First-principles data

crystal	space group	case	theory	remark	result
Mo2C	Pbcn, #60	B bound to the Mo vacancy, B next to 1 C and 4 Mo	r2SCAN	-	vibrational energy ħω of B in the fixed host (lowest of three modes) 41 meV; vibrational energy ħω of B in the fixed host (middle of three modes) 78 meV; vibrational energy ħω of B in the fixed host (highest of three modes) 80 meV
luzonite-type Ga3AlAs4	-	Ga-site Cd (Cd_{Ga}), an ordered alloy, with the pure elements as reservoirs	rev-vdW-DF2 with HSE06 band edges	not checked against measurements	formation energy with Fermi level in mid gap 0.88 eV; most stable charge with Fermi level in mid gap -1 e
near-interfacial P_Si defect with H incorporated in SiO2-on-Si(001)	-	3.7 Å into the Si from interface 1	HSE06	one site in one model; its depth differs with its charge; not checked against measurements	binding energy (positive if bound) relative to a free H atom (Fermi level at the VBM of Si) 1.21 eV
the reaction SiH2I2* → SiH2I* + I* on Si-terminated NbSi2(10-12) precovered with 7.8 CH3O per nm²	-	1.53 nm² cell	RPBE//rev-vdW-DF2	the saddle has no imaginary mode on a rigid slab; the surface itself rearranges; the layer rearranges into a higher form than its reference, and a lower one may exist; any barrier to entering the layer is left out	energy of the transition state relative to the gas-phase reactant 5.11 eV
Ir(Me-amd)(CO)2* → Ir(CH3NC(CH3)NCH2)(CO)2* + H* over Ir(111) at 11.2 preadsorbed Al per nm²	-	1.61 nm² cell, Me-amd: N,N'-dimethylacetamidinate	harmonic transition-state theory on RPBE//rev-vdW-DF2	the barrier may be far too high, as the path may not begin at the reactant's lowest pose; the search may have missed a lower arrangement of the layer; only an estimate, as no saddle converged; may be too fast, as any rise to the separated fragments isn't counted	log10 of the reaction probability per collision from the gas (300 °C) -2.1
amorphous Ru72B28 with one added Au atom	-	relaxed from the largest voids, mean over sites	r2SCAN	not checked against measurements; a learned potential made the glass; some hops end in hardly any well	solution energy at the easiest hop's saddle (against bulk Au) 4.29 eV
amorphous In-Zn oxide (In:Zn = 2:1)	-	In atom (bonded to 6 O; 3.21 Å from the defect) at interstitial H (charge -1; as H on metal; nearest metals In at 1.9 Å, In at 2.0 Å, Zn at 2.9 Å, In at 3.1 Å and In at 3.1 Å)	LAK on r2SCAN geometries	such values missed their lab check, which had only other elements; a learned potential made the glass; usually not the lowest form at this charge	quadrupole coupling C_Q of ¹¹⁵In -282 MHz
product complex of the gas-phase ligand exchange Ru(acac)2(CO)2 + AlH3 → RuH(acac)(CO)2 + AlH2(acac)	-	singlet; acac: acetylacetonate	PBE0-D3(BJ)//ωB97X-D3(BJ)	not checked against measurements	enthalpy at 298 K relative to the separated reactants -313.3 kJ/mol
abstraction Ti(CH3)Cl3(g) + NH2(g) → Ti(CH2)Cl3(g) + NH3(g)	-	-	CCSD(T)//ωB97X-D3(BJ)	the same calculation in ωB97M-V missed its lab check on transition metals' reaction enthalpies	reaction enthalpy at 298 K -31.4 kJ/mol
α-quartz SiO2	P3221	Ga on Si's site next to Mg on Si's site, charge 0, spin 1/2, about C1 symmetry, nucleus: Si with 4 O at 1.60 to 1.62 Å, 3.58 Å from the atom with the most spin	r2SCAN on HSE06 geometries	the isotropic part lacks core polarization	isotropic ²⁹Si hyperfine coupling a 0.41 MHz; axial ²⁹Si hyperfine coupling b (A∥ = a + 2b) -0.29 MHz
amorphous In-Ga-Zn oxide (In:Ga:Zn = 2:1:2)	-	O atom (bonded to 2 In, 1 Ga and 1 Zn; 3.13 Å from the defect) at an O vacancy with one H 2.2 Å away (charge -1; as H on metal; the missing O was bonded to 1 In and 3 Zn; the metals nearest to the vacant site are Zn at 1.5 Å, In at 1.9 Å, Zn at 2.4 Å, Zn at 2.5 Å and Zn at 3.7 Å)	LAK on r2SCAN geometries	such values missed their lab check; a learned potential made the glass; metals trap two of the electrons, and in HSE06 such forms are almost never as stable as charge +1	quadrupole coupling C_Q of ¹⁷O 1.69 MHz
diffusion of the interstitial C along the coincidence interface of tetragonal MoSi2(110) with Ru(0001)	-	matched at 7:19 surface cells, rotated by 4.2°, Ru strained by 1.6% and 1.3%	RPBE	the same calculation in r2SCAN missed its lab check; an idealized interface	segregation energy from the same defect in bulk MoSi2 (negative if bound) -3.28 eV
amorphous GaZnO_x (Ga/Zn = 1/2)	-	Zn atom (bonded to 4 O at 1.89 to 2.05 Å), defect-free, quenched sample 7	LAK on r2SCAN geometries	such values missed their lab check; a learned potential made the glass	quadrupole coupling C_Q of ⁶⁷Zn 21.1 MHz
OH-terminated m-HfO2(-111) (terminal OH: 2.3 nm⁻², bridging OH: 2.3 nm⁻²)	-	surface Hf atom (bonded to 6 O, and to N of the adsorbate; 2.0 Å below the adsorbate-free surface's top heavy atom) beside intact adsorbed SiH2(NMe2)2, coverage 0.76 per nm²	r2SCAN ΔSCF on r2SCAN+rVV10 geometries	its lab check passed, but had no case like this; a bond of the surface opens; less sure for a transition metal in a compound	core-level Hf 4f7/2 binding-energy shift (relative to the substrate's own line) 0.37 eV; initial-state part of the Hf 4f7/2 shift (relative to the substrate's own line) 0.37 eV; final-state (screening) part of the Hf 4f7/2 shift (relative to the substrate's own line) 0.00 eV
oxygen vacancy with an added hydrogen atom near the interface of amorphous HfO2 deposited on monolayer WS2	-	1.1 Å into the amorphous HfO2 from interface 1	HSE06+D3(BJ)	one site in one model	net spin moment (charge state +1) 0.00 μB; length of the H atom's shortest bond, to Hf (charge state +1) 2.000 Å; intrinsic atomic orbital (IAO) charge of the H atom (charge state +1) -0.33 e
bond-breaking attack by aqueous F⁻ on the Si–O bond of the Ga-silicate model cluster Si(OH)3–OGa(OH)2(H2O)	-	3 further explicit waters, etchant at 1 mol/L, associative path	ωB97M-V/SMD//B3LYP-D4	this method missed its lab check; includes the metal's uptake of water; the metal may hold too few waters; forms with a further bridge, which can be much lower, were left out	Gibbs energy of the reactant complex relative to the separated reactants (25 °C) -13.2 kJ/mol; Gibbs energy of the first transition state relative to the separated reactants (Si-F forms, 25 °C) 47.6 kJ/mol; Gibbs energy of the intermediate relative to the separated reactants (adduct, 25 °C) -1.0 kJ/mol
bare TiN(100)	-	surface Ti atom (bonded to 5 N and H; 0.1 Å below the adsorbate-free surface's top heavy atom) beside the adsorbed product of the step SiH2(NEt2)2 → SiH2(NEt2)* + NEt2*, coverage 0.86 per nm²	RPBE ΔSCF on r2SCAN+rVV10 geometries	its lab check passed, but had no case like this; the program warned about the relaxation's electronic state; its calibration, in a metal, may not carry over; the product may have lower forms	core-level Ti 2p3/2 binding energy (from the Fermi level, calibrated to one measured line) 454.63 eV
In2O3 (monolayer, structure type α-In2Se3)	-	in a form that is polar, but stacked as AbBaC, on its own relaxed lattice	LDA	not checked against measurements	energy relative to the polar form -0.87 meV per 5-atom cell
RuTi	Pm-3m	Os migration by the vacancy mechanism, on Ru's site, paired with a vacancy of Ru	PBEsol on r2SCAN geometries	not checked against measurements; activation energies built on it missed their lab check	migration barrier (in all three dimensions) 5.05 eV; top of the highest hop in which the guest moves (above the lowest guest-vacancy pair) 5.05 eV
F⁻ attack on SiF3-CH2Si(OH)3 (a cluster representing SiC or SiCO) with Si–C cleavage in water	-	3 further explicit waters, etchant at 1 mol/L, associative path	LC-ωPBE-D3(BJ)/SMD//B3LYP-D4	this method missed its lab check	Gibbs energy of the product complex relative to the separated reactants (25 °C) -96.7 kJ/mol
isolated Ni adatom on Hf(0001) at an A step (square microfacet)	-	-	transition-state theory on RPBE with PBEsol's prefactor	the same calculation in r2SCAN+rVV10 missed its lab check on barriers; the slab's magnetism may be an artefact; the prefactor is assumed, and may be tenfold off	rate per path of descending the step by exchange (25 °C) 0.0051 s⁻¹; rate per path of descending the step by exchange (100 °C) 4.8 s⁻¹; rate per path of descending the step by exchange (250 °C) 12000 s⁻¹; rate per path of descending the step by exchange (400 °C) 880000 s⁻¹
clean Si(001)-2×1	-	band of the Si-C stretch of CH3 bonded to Si (one mode per cell) at the reacting site after the step SiH3CH3(g) → SiH2CH3* + H* (at the two atoms of one dimer (bare Si and bare Si)), 2.4 nm² cell	PBEsol	the product may have lower forms	mean length of the stretching bonds 1.874 Å
surface step MoO2Cl2* + H* → MoO2Cl* + HCl* on the Si-terminated (112) surface of tetragonal MoSi2 with 7.3 pre-adsorbed H per nm²	-	1.24 nm² cell	optB88-vdW//rev-vdW-DF2	the same calculation in rev-vdW-DF2 missed its lab check on clean surfaces' barriers; the surface itself rearranges; the layer rearranges into a higher form than its reference, and a lower one may exist; an adsorbed state may be short-lived; it may split as it lands; the barrier may be far too high, as the path may not begin at the reactant's lowest pose	activation barrier from the separately adsorbed reactants 2.88 eV
reaction Ru(C6H6)(chd)* → Ru(cyclo[CCHCHCHCHCH])(chd)* + H* on Al-terminated RuAl(100) precovered with 1.2 chd per nm²	-	1.61 nm² cell, chd: 1,3-cyclohexadiene	harmonic transition-state theory on optB88-vdW//rev-vdW-DF2	the same calculation in rev-vdW-DF2 missed its lab check on clean surfaces' barriers; the barrier may be too low, as DFT didn't follow the whole path; any barrier to entering the layer is left out; may be too fast, as any rise to the separated fragments isn't counted	log10 of the reaction probability per collision from the gas (300 °C, if the layer doesn't block it) -2.2
C diffusion along the coincidence interface of Cu(111) with N-terminated WC-type TaN(0001)	-	matched at 4:3 surface cells, rotated by 30°, TaN strained by -0.6% and -0.6%	RPBE	the same calculation in r2SCAN missed its lab check; an idealized interface	segregation energy from its most stable site in bulk Cu (negative if bound) -0.31 eV
zinc-blende InP	F-43m	S on P's site next to a vacancy of In, charge 0, spin 1, about Cs symmetry, nucleus: In with 4 P at 2.54 to 2.57 Å, 2.56 Å from the atom with the most spin, mean of 2 alike	PBEsol on HSE06 geometries	the ground state is unsure	net spin on the atom (in its Voronoi cell) 0.007 electrons
vitreous As2Se3	-	reaction Se-Se + HF → Se-F + H-Se of one molecule with one Se-Se bond, at one 2.37 Å bond picked as typical, with the attacked Se bonded to 1 Se and 1 As, and the leaving Se to 1 Se and 1 As at an angle of 90° to the bond	r2SCAN on r2SCAN+rVV10 geometries	barely checked against measurements; a learned potential made the glass; other bonds change too; probably about 0.2 eV too low, to judge by coupled cluster on molecules	transition-state energy (relative to the free gas and the empty glass) 1.79 eV; activation barrier (from the molecule's lowest state beside the bond) 1.97 eV
non-crystalline In–Ga–Zn oxide with [In]:[Ga]:[Zn] = 1:4:1	-	Ga atom (bonded to 4 O; to 5 O without the defect; 2.58 Å from the defect) at an O vacancy holding one H (charge +1; as H on metal; the missing O was bonded to 1 In and 2 Ga; nearest metals Ga at 2.1 Å, In at 2.5 Å, Ga at 2.6 Å, Ga at 3.2 Å and Ga at 3.4 Å)	LAK on r2SCAN geometries	such values missed their lab check; a learned potential made the glass	quadrupole coupling C_Q of ⁷¹Ga 14.6 MHz
gaseous CrCpF	-	name: (cyclopentadienyl)fluorochromium	binary-encounter-Bethe (BEB) theory on G0W0 levels//ωB97X-D3(BJ)	not checked against measurements	total electron-impact ionization cross section at 50 eV 15.2 Å²; total electron-impact ionization cross section at 70 eV 16.4 Å²; total electron-impact ionization cross section at 100 eV 16.4 Å²; total electron-impact ionization cross section at 200 eV 13.6 Å²; total electron-impact ionization cross section at 500 eV 8.38 Å²; total electron-impact ionization cross section at 1000 eV 5.18 Å²
non-crystalline In–Ga–Zn oxide with [In]:[Ga]:[Zn] = 1:2:1	-	O atom (bonded to 1 In, 1 Ga and 1 Zn; 2.72 Å from the defect) at interstitial H (charge -1; as H on metal; nearest metals Ga at 1.6 Å, Zn at 2.2 Å, Zn at 2.6 Å, Ga at 3.1 Å and Ga at 3.2 Å)	LAK on r2SCAN geometries	such values missed their lab check; a learned potential made the glass; usually not the lowest form at this charge; includes a lasting rearrangement of the glass	quadrupole coupling C_Q of ¹⁷O 5.16 MHz
2H-phase MoSe2 (P63/mmc) with 6.25% substitution of Sb for Se (dopant density 2.0×10²¹ cm⁻³)	-	bulk layered crystal, periodic array of neutral dopants, at the undoped r2SCAN+rVV10 lattice, no spin-orbit coupling	TASK on r2SCAN+rVV10 geometries	not checked against measurements	number of free holes per dopant 1
MgZnO2	Pmc21, #26	Mg-site Cu (Cu_{Mg}), an ordered alloy, in the growth that favours it most, with chemical potentials relative to the elements of 0 eV for Cu and -4.38 eV for Mg	r2SCAN with HSE06 band edges	the host itself is unstable; the chemical potentials are unsure; the defect may not keep this charge in a larger cell; not checked against measurements	formation energy with Fermi level at valence band top (charge +2) -0.07 eV